Computed values

compound & system & method & remark & core-level O 1s binding energy (from the vacuum level of the adsorbate-free surface, calibrated to one measured line) [eV] & core-level O 1s binding-energy shift (relative to the substrate's own line) [eV] \\
\hline
bare monoclinic HfO2(001) & surface O atom (bonded to Hf, and to C of the adsorbate; 0.7 Å above the adsorbate-free surface's top heavy atom) beside reacted hexafluoroacetylacetone (enol) (split into C5HF6O2 (on Hf and O) and H (on O)), coverage 0.95 per nm² & HSE06 ΔSCF on r2SCAN+rVV10 geometries & its lab check passed, but had no case like this; the surface is metastable, as it has a lower form; other products may be lower & 536.69 & 0.65 \\